First-principles data

Ag2ZnSnS3 (P2_1, monoclinic) | r2SCAN+rVV10 | volume per atom: 22 Å3/atom
WRe4OsC3 (Cmc2_1, orthorhombic) | r2SCAN | formation energy: 0.0 eV per atom